DFT results

CSi₃(11-20) [P3m1], 5.1 Å thin film / RPBE / work function 5.06 eV
MgO [F-43m], (110) surface, 4.9 Å film / PBEsol / electron affinity 2.78 eV; vs experiment: MgO (Fm-3m): electron affinity 1 eV
Be₃HgS₂Se₂(11-20) [R3m], 3.6 Å thin film / PBEsol / electron affinity 3.59 eV
GaSb, Sn incorporated on the Sb sublattice (Sn(Sb)), on 1 of 16 sublattice sites / PBE / lattice constant a 6.217 Å / mean distance from the doped site to its 4 nearest neighbours 2.652 Å / change in volume per atom -0.070 %
FeTi₂S₄(001) [C2/m], 5.1 Å thin film / PBEsol / density of states within about 0.2 eV of the Fermi level 0.704 states/eV per atom
Al₆PAs₅ [P3m1], neutral Al monovacancy (V(Al)) (site 1 of 6), 36-atom host supercell / PBE+D3 / calculated widest gap near the Fermi level 0.759 eV / calculated gap between filled and empty levels 0.000 eV
Sc2O3 [R-3c], (10-11) surface, 4.4 Å film / PBE / surface energy 1.34 J/m2
Fe₂GaN(100) [P2₁], 12.2 Å thin film / PBEsol / mean distance to the nearest neighbour 1.936 Å / distance between the film's outermost nuclei 12.26 Å / shortest distance between two atoms 1.767 Å
AlInGa₄Se₆, atomically thin sheet / PBE+D3 (remark: doubtful: it includes the strain energy of another functional's geometry) / energy of mixing from AlGa5Se6 and AlIn5Se6 as such sheets 4.309 meV/atom
CoAuCuIn(110) [F-43m], 6.4 Å thin film / AM05 (remark: doubtful) / spin polarisation near the Fermi level -66.92 % / largest spin moment on one atom 1.335 μB
ordered CdAs₀.₅P₁.₅ [C2], neutral interstitial H atom (Hᵢ), 24-atom supercell, referenced to the pure elements / PBEsol (remark: doubtful) / defect formation energy 0.97 eV
ordered HgS₀.₂Se₀.₈(11-20) [R3m], 8.6 Å thin film / PET-MAD-S 1.6 (machine-learned potential) / surface energy 0.20 J/m2
PdSe₂(001) [Pa-3], 9.4 Å thin film / PBE / surface energy 0.20 J/m2
Ga5P4As [Imm2], (100) surface, 3.9 Å film / r²SCAN (remark: doubtful: it includes the strain energy of another functional's geometry) / surface energy 0.67 J/m2
Co₃RhAg₂Cu₂ [P1] / MACE-MPA-0 (machine-learned potential) / transverse speed of sound in a polycrystal 2.206 km/s / elastic Debye temperature 310.1 K
Ti₂HfCN₂ [Imm2], neutral Hf monovacancy (V(Hf)), 30-atom host supercell / LAK / density of states within about 0.4 eV of the Fermi level 0.273 states/eV per atom
β-Si3N4 [P63/m], C substituting for N (site 2 of 2), 12.5% C / PW91 / net spin moment of the cell 0.986 μB / largest spin moment on one atom 0.338 μB
TaWS₄ [P-6m2], Sb incorporated on the Ta sublattice (Sb(Ta)), on 1 of 4 sublattice sites / r²SCAN (remark: doubtful) / density of states within about 0.4 eV of the Fermi level 0.196 states/eV per atom
VSSe [P3m1] / PBE+D3(BJ) / lattice constant a 3.212 Å / lattice constant c 23.92 Å
Na2SeO4 [Fddd], neutral O vacancy, 28-atom cell, from the pure elements / LDA (remark: doubtful: it includes the strain energy of another functional's geometry) / defect formation energy 1.68 eV
CdH₂(111) [Fm-3m], 11.7 Å thin film / PBEsol (remark: doubtful: it includes the strain energy of another functional's geometry) / surface energy -0.30 J/m2
w-BN [P6₃mc], P incorporated on the N sublattice (P(N)), on 1 of 18 sublattice sites / HSE06@PBE / calculated widest gap near the Fermi level 5.456 eV / calculated gap between filled and empty levels 5.456 eV; vs experiment: undoped BN (hexagonal (h-BN), P63/mmc): band gap 5.8 eV (reflection)
ordered In₀.₂Ga₀.₄Al₀.₄Sb(11-20) [R3m], 8.8 Å thin film / LDA / electron affinity 4.17 eV
ScSnSe₂I(100) [I-4m2], 4.5 Å thin film / PBE / electron affinity 4.08 eV